DFT results

PET-OMAD-S (machine-learned potential) run on rhombohedral Ba2HN (space group R-3m, no. 166) finished: energy of formation = -0.56 eV per atom
r2SCAN run on hexagonal ordered Ta0.5Nb0.5C (space group P-6m2, no. 187) finished: lowest optical phonon at the zone centre (negative if imaginary) = 103.3 cm⁻¹